Computed values

transition-state theory on ωB97M-V//r2SCAN+rVV10 predicts that the reaction O-H* + TiBr4 → O-TiBr3* + HBr at a full inhibitor layer of (dimethylamino)trimethylsilane (bound by SiMe3(NMe2) + H* → SiC3H9* + C2H7N; 2.8 per nm²), less one molecule per cell, on a-SiO$_2$ slab with 4.1 surface OH per nm² (surface cell area 1.45 nm², p = 10 Pa) (remark: not checked against measurements; one patch of a glass that a learned potential made; the slab has a lower form; with estimated vibrations) has a common logarithm of the net per-site reaction rate in s⁻¹ at 250 °C, competition from other reactions ignored of -3.0, a common logarithm of the net per-site reaction rate in s⁻¹ at 400 °C, competition from other reactions ignored of -2.4 and a common logarithm of the net per-site reaction rate in s⁻¹ at 550 °C, competition from other reactions ignored of -2.0.
transition-state theory on r2SCAN+rVV10 gives the reaction O-H* + Hf(MeCp)2Me2 → O-Hf(MeCp)Me2* + MeCpH (Hf(MeCp)2Me2 = dimethylbis(methylcyclopentadienyl)hafnium) at a full inhibitor layer of acetylacetone (enol) (bound by Hacac + OH* → C5H7O2* + H2O; 3.3 per nm²), less one molecule per cell, on a-HfO$_2$ slab with 6.7 surface OH per nm² (surface cell area 1.19 nm², p = 10 Pa) (remark: not checked against measurements; from a constrained structure, not a true saddle; one patch of a glass that a learned potential made; with estimated vibrations) a lg(A/s⁻¹) for the forward reaction of the adsorbed reactant, T = 250 °C of 11.9 and a log10 of the first-order rate constant for reaction of the adsorbed species, in s⁻¹, at 250 °C of -24.8.
r2SCAN+rVV10 gives the reaction MoO2Cl2 → MoO2Cl* + Cl* at a full inhibitor layer of isopropanol (bound by iPrOH → C3H7O* + ½ H2; 5.0 per nm²) on clean TiN (100) facet (simulation cell cross-section 1.78 nm²) (remark: not checked against measurements) a reaction energy from the separated reactants to the adsorbed products of -1.03 eV.
r2SCAN+rVV10 predicts that the reaction Mo(CO)6 → Mo(CO)5* + CO* at a full inhibitor layer of aniline (bound by aniline → C6H6N* + ½ H2; 2.7 per nm²), less one molecule per cell, on clean W(110) (simulation cell cross-section 1.48 nm²) (remark: not checked against measurements; other bonds change too) has a reaction energy from the separated reactants to the adsorbed products of -4.47 eV.
transition-state theory on rev-vdW-DF2//r2SCAN+rVV10 gives the reaction [C6H6N]* + Ru(acac)2(CO)2 → acac* + [C6H6N]Ru(acac)(CO)2 (Ru(acac)2(CO)2 = bis(acetylacetonato)dicarbonylruthenium) at a full inhibitor layer of aniline (bound by aniline → C6H6N* + ½ H2; 5.4 per nm²) on clean Cu(111) (surface cell area 1.48 nm², p = 10 Pa) (remark: not checked against measurements; a surface atom is drawn up, over an unknown barrier; from a constrained structure, not a true saddle; the final products' energy is unknown; with estimated vibrations) a common logarithm of the net per-site reaction rate in s⁻¹ at 150 °C, competition from other reactions ignored of -32.8, a common logarithm of the net per-site reaction rate in s⁻¹ at 250 °C, competition from other reactions ignored of -27.0 and a common logarithm of the net per-site reaction rate in s⁻¹ at 350 °C, competition from other reactions ignored of -22.9.
transition-state theory on optB88-vdW//r2SCAN+rVV10 gives methoxo(methyl)bis(methylcyclopentadienyl)hafnium adsorbed on (0001) surface of ruthenium with all fcc hollow sites occupied by hydrogen atoms (simulation cell cross-section 1.01 nm²) (remark: not checked against measurements; another reaction may be faster; crowded by its periodic images) an Arrhenius activation energy for molecular desorption (250 °C) of 0.91 eV, a log10 of the molecular desorption rate constant in s⁻¹ at 150 °C of 7.7, a log10 of the molecular desorption rate constant in s⁻¹ at 250 °C of 9.8, a log10 of the molecular desorption rate constant in s⁻¹ at 350 °C of 11.2 and a log10 of the molecular desorption rate constant in s⁻¹ at 450 °C of 12.2.